{"compound": "MgYIr4", "space_group": "#216", "system": "neutral magnesium-on-iridium antisite, 24-atom cell", "method": "hybrid DFT (HSE06)", "near-Fermi-level density of states (DOS, window half-width ≈ 0.4 eV) [states/eV per atom]": 0.485}
{"compound": "Ca2RhNiGe2", "space_group": "#115", "system": "platinum-for-rhodium substitution, 1 in 4", "method": "v2-sregTM", "near-Fermi-level density of states (DOS, window half-width ≈ 0.4 eV) [states/eV per atom]": 0.764}
{"compound": "Ru2Ni3PtAl6", "space_group": "#123", "system": "germanium-for-aluminum substitution (site 1 of 3), 16.7% Ge", "method": "DFT (r2SCAN)", "near-Fermi-level density of states (DOS, window half-width ≈ 0.4 eV) [states/eV per atom]": 0.399}
{"compound": "Nb2W2Se7Te", "space_group": "P1", "system": "S substituting for Se (site 3 of 7), 1 in 14", "method": "rVV10", "near-Fermi-level density of states (DOS, window half-width ≈ 0.4 eV) [states/eV per atom]": 0.549}
{"compound": "SrInB2O6", "space_group": "R-3", "system": "Si substituting for B, 1 in 8", "method": "hybrid DFT (HSE06)", "near-Fermi-level density of states (DOS, window half-width ≈ 0.4 eV) [states/eV per atom]": 0.333}
{"compound": "Nb6PtGe", "space_group": "#200", "system": "neutral niobium-on-platinum antisite, 32-atom cell", "method": "HSE12s", "near-Fermi-level density of states (DOS, window half-width ≈ 0.4 eV) [states/eV per atom]": 0.896}
{"compound": "Ti3Fe4Ga", "space_group": "#123", "system": "neutral iron monovacancy (8-fold site), 32-atom cell", "method": "SOGGA11", "remark": "doubtful: a label or description may not fit the structure that was computed", "near-Fermi-level density of states (DOS, window half-width ≈ 0.4 eV) [states/eV per atom]": 0.550}
{"compound": "La2ZrRuAs2O2", "space_group": "P-4m2", "method": "DFT (PBEsol)", "near-Fermi-level density of states (DOS, window half-width ≈ 0.4 eV) [states/eV per atom]": 0.280}
{"compound": "α-Co2Si", "system": "germanium-for-cobalt substitution (site 1 of 2), 1 in 16", "method": "DFT (r2SCAN)", "near-Fermi-level density of states (DOS, window half-width ≈ 0.4 eV) [states/eV per atom]": 0.539, "degree of spin polarisation around E_F [%]": -20.20, "total magnetization of the cell [μ_B]": 9.052, "largest single-site spin moment (m_max) [μ_B]": 1.223}
{"compound": "La6Rh2CoPt", "space_group": "#146", "system": "neutral rhodium monovacancy (next to 1 Co and 6 La), 30-atom cell", "method": "hybrid DFT (HSE06)", "near-Fermi-level density of states (DOS, window half-width ≈ 0.4 eV) [states/eV per atom]": 0.630}
{"compound": "SrLaTi2O6", "space_group": "#121", "system": "neutral oxygen monovacancy (4-fold site), 40-atom cell", "method": "hybrid DFT (HSE06)", "near-Fermi-level density of states (DOS, window half-width ≈ 0.4 eV) [states/eV per atom]": 0.266}
{"compound": "AuSnBi", "space_group": "#156", "system": "lithium-for-tin substitution, 1 in 9", "method": "DFT (r2SCAN)", "remark": "doubtful", "near-Fermi-level density of states (DOS, window half-width ≈ 0.4 eV) [states/eV per atom]": 0.506}
{"compound": "MgSc2In", "space_group": "#63", "method": "r2SCAN+rVV10+SOC", "near-Fermi-level density of states (DOS, window half-width ≈ 0.4 eV) [states/eV per atom]": 0.721}
{"compound": "Ta6NbN7", "space_group": "#38", "method": "DFT (PBEsol)", "near-Fermi-level density of states (DOS, window half-width ≈ 0.4 eV) [states/eV per atom]": 0.075}
{"compound": "Ti5Pt3", "space_group": "#193", "method": "SOGGA", "near-Fermi-level density of states (DOS, window half-width ≈ 0.4 eV) [states/eV per atom]": 1.171}
{"compound": "Al2GaTe3", "space_group": "#12", "method": "SCAN", "near-Fermi-level density of states (DOS, window half-width ≈ 0.4 eV) [states/eV per atom]": 0.314}
{"compound": "Sr2Pt4AlSi3", "space_group": "#115", "system": "neutral platinum monovacancy (site 1 of 3), 30-atom cell", "method": "rev-vdW-DF2", "near-Fermi-level density of states (DOS, window half-width ≈ 0.4 eV) [states/eV per atom]": 0.502}
{"compound": "Al", "space_group": "I4/mmm", "system": "Ir substituting for Al, 1.56% Ir", "method": "DFT (r2SCAN)", "near-Fermi-level density of states (DOS, window half-width ≈ 0.4 eV) [states/eV per atom]": 0.343}
{"compound": "Zr4Co7Ge3Si3", "space_group": "#160", "system": "neutral cobalt monovacancy (6-fold site), 34-atom cell", "method": "DFT (PBEsol)", "remark": "doubtful: the average over energy may be far from the value at the Fermi level itself, and can even change the other way", "near-Fermi-level density of states (DOS, window half-width ≈ 0.4 eV) [states/eV per atom]": 0.538}
{"compound": "Ta2NbWC3", "space_group": "#160", "system": "neutral tungsten-on-tantalum antisite (3-fold site), 28-atom cell", "method": "hybrid DFT (HSE06)", "near-Fermi-level density of states (DOS, window half-width ≈ 0.4 eV) [states/eV per atom]": 0.305}
{"compound": "ScFeAl", "space_group": "Amm2", "method": "DFT (r2SCAN)", "near-Fermi-level density of states (DOS, window half-width ≈ 0.4 eV) [states/eV per atom]": 0.644, "degree of spin polarisation around E_F [%]": -30.68, "largest single-site spin moment (m_max) [μ_B]": 2.540}
{"compound": "Ti2Sn", "space_group": "#194", "system": "lutetium-for-titanium substitution (11-fold site), 4.17% Lu", "method": "rMS-RPBEl", "remark": "doubtful: the average over energy may be far from the value at the Fermi level itself, and can even change the other way", "near-Fermi-level density of states (DOS, window half-width ≈ 0.4 eV) [states/eV per atom]": 0.882}
{"compound": "SrIr2Ge2", "space_group": "#139", "system": "ruthenium-for-iridium substitution, 1 in 10", "method": "hybrid DFT (HSE06)", "near-Fermi-level density of states (DOS, window half-width ≈ 0.4 eV) [states/eV per atom]": 0.219}
{"compound": "Sc10Ga3Bi3", "space_group": "#189", "system": "neutral scandium-on-bismuth antisite, 32-atom cell", "method": "DFT (r2SCAN)", "near-Fermi-level density of states (DOS, window half-width ≈ 0.4 eV) [states/eV per atom]": 0.824}